Crystal, Space group, System, Functional, Coherence fraction κ_C/(κ_P + κ_C) at room temperature from r2SCAN BTE calculations with one element's mass modified [%], Four-phonon scattering fraction for heat-carrying modes at room temperature from the Boltzmann transport equation with r2SCAN and an altered atomic mass for one element [%], "Mean free path above which phonons carry half of the heat at room temperature (Boltzmann transport equation, r²SCAN, altered mass for one element) [nm]", r2SCAN phonon thermal conductivity in the a direction at room temperature from Boltzmann transport theory with one element's mass artificially altered [W m⁻¹ K⁻¹], "b-axis lattice thermal conductivity at room temperature (BTE, r2SCAN) with the atomic mass of one element changed [W m⁻¹ K⁻¹]", c-axis lattice thermal conductivity at room temperature from the Boltzmann transport equation in r2SCAN with the atomic mass of one element altered [W m⁻¹ K⁻¹]
MgCo2O4, Fd-3m, "temperature: 300, mass of: Co, mass: 27.0", "Boltzmann equation in r2SCAN, with Co's mass set to 27", 2.19, 2.1, 137.0, 60.66, 60.66, 60.66
Zn₃BeS₄, "P-43m, #215", "temperature: 300, mass of: Be, mass: 65.4", "Boltzmann equation in r2SCAN, with Be's mass set to 65.4", 0.98, 11.1, 238.0, 25.09, 25.09, 25.09
IrBO₃, "R-3c, #167", "temperature: 300, mass of: Ir, mass: 48.0", "Boltzmann equation in r2SCAN, with Ir's mass set to 48", 1.11, 4.3, 80.8, 65.83, 65.83, 64.64
BeB₂O₄, "R-3, #148", "temperature: 300, mass of: Be, mass: 28.0", "Boltzmann equation in r2SCAN, with Be's mass set to 28", 1.34, 1.6, 254.1, 59.26, 59.26, 89.93
LiBTe₂, "I-42d, #122", "temperature: 300, mass of: Li, mass: 1.0", "Boltzmann equation in r2SCAN+rVV10, with Li's mass set to 1", 1.43, 4.5, 60.3, 7.36, 7.36, 8.64
Al6WO12, R-3, "temperature: 300, mass of: W, mass: 27.0", "Boltzmann equation in r2SCAN, with W's mass set to 27", 14.10, 3.9, 23.8, 8.69, 8.69, 10.01
Ca2Pt3O8, R-3m, "temperature: 300, mass of: Pt, mass: 72.6", "Boltzmann equation in r2SCAN, with Pt's mass set to 72.6", 1.11, 3.2, 89.6, 34.16, 34.16, 18.84
3R-CuAlO₂, -, "temperature: 300, mass of: Cu, mass: 197.0", "Boltzmann equation in r2SCAN, with Cu's mass set to 197", 0.25, 9.7, 118.9, 54.34, 54.34, 74.93
zinc-blende CdS, F-43m, "temperature: 300, mass of: S, mass: 79.0", "Boltzmann equation in r2SCAN+rVV10, with S's mass set to 79", 0.95, 32.1, 135.0, 9.33, 9.33, 9.33
Ag₂MgGeTe₄, "I-42m, #121", "temperature: 300, mass of: Ag, mass: 63.5", "Boltzmann equation in r2SCAN, with Ag's mass set to 63.5", 6.55, 27.3, 26.7, 1.58, 1.58, 1.15
FeRuP₈, "C2, #5", "temperature: 300, mass of: Ru, mass: 55.9", "Boltzmann equation in r2SCAN, with Ru's mass set to 55.9", 0.27, 2.9, 76.7, 38.83, 31.25, 27.27
chalcopyrite BeSiAs2, I-42d, "temperature: 300, mass of: Si, mass: 72.6", "Boltzmann equation in r2SCAN, with Si's mass set to 72.6", 0.29, 5.7, 494.3, 59.10, 59.10, 57.51
MgIn₂Se₂I₂, "R-3m, #166", "temperature: 300, mass of: I, mass: 35.5", "Boltzmann equation in r2SCAN+rVV10, with I's mass set to 35.5", 1.00, 11.0, 33.3, 7.59, 7.59, 0.57
Mg₃Zn(O₂)₄, "R-3, #148", "temperature: 300, mass of: Zn, mass: 24.3", "Boltzmann equation in r2SCAN, with Zn's mass set to 24.3", 3.00, 7.0, 27.5, 28.93, 28.93, 29.81
Li₂WN₂, "P6₃/mmc, #194", "temperature: 300, mass of: Li, mass: 23.0", "Boltzmann equation in r2SCAN, with Li's mass set to 23", 0.25, 6.7, 89.2, 71.79, 71.79, 14.27
AgHg₂GaTe₄, "I-42m, #121", "temperature: 300, mass of: Hg, mass: 108.0", "Boltzmann equation in r2SCAN+rVV10, with Hg's mass set to 108", 16.41, 39.1, 12.6, 0.74, 0.74, 0.62
ZnSiSb₂, "I-42d, #122", "temperature: 300, mass of: Zn, mass: 200.0", "Boltzmann equation in r2SCAN, with Zn's mass set to 200", 0.93, 9.3, 356.0, 7.76, 7.76, 7.82
AcHO, "F-43m, #216", "temperature: 300, mass of: H, mass: 19.0", "Boltzmann equation in r2SCAN, with H's mass set to 19", 0.76, 5.1, 206.3, 15.35, 15.35, 15.35
Be2GeO4, R-3, "temperature: 300, mass of: Be, mass: 45.0", "Boltzmann equation in r2SCAN, with Be's mass set to 45", 3.01, 2.9, 160.5, 21.77, 21.77, 37.00
ReAlGe, "I4mm, #107", "temperature: 300, mass of: Re, mass: 99.0", "Boltzmann equation in r2SCAN, with Re's mass set to 99", 0.26, 5.4, 47.3, 24.53, 24.53, 16.80
Zn₂BeO₃, "Cmc2₁, #36", "temperature: 300, mass of: Be, mass: 24.3", "Boltzmann equation in r2SCAN, with Be's mass set to 24.3", 1.02, 4.7, 167.4, 18.57, 20.88, 20.78
BeP₂N₄, "R-3, #148", "temperature: 300, grain: 20, mass of: Be, mass: 31.0", "Boltzmann equation in r2SCAN, with Be's mass set to 31", 1.37, 1.6, 310.6, 56.39, 56.39, 90.61
ZnInPS, "R3m, #160", "temperature: 300, grain: 20, mass of: Zn, mass: 112.4", "Boltzmann equation in r2SCAN+rVV10, with Zn's mass set to 112.4", 0.47, 16.1, 156.5, 11.47, 11.47, 13.92
Sr₂PrY₂As₄Br, "R-3m, #166", "temperature: 300, mass of: Y, mass: 167.0", "Boltzmann equation in r2SCAN+rVV10, with Y's mass set to 167", 2.90, 12.6, 23.1, 5.05, 5.05, 1.97